First-principles data

According to B3LYP-D4/C-PCM with 12 explicit outer waters, the water-solvated [Ru(C₂H₃O₂)₂(H₂O)₄] complex (octahedral, singlet, ligand bound by 2 carboxyl O; ligand, in any protonation state: acetate) has a mean coordination bond length ⟨Ru–O(carboxyl)⟩ of 2.115 Å, an average Ru–OH₂ bond length of 2.156 Å, a number of solute–H···OH₂ hydrogen bonds to the outer waters of 6 and a number of H-bonds accepted from outer-shell waters of 9.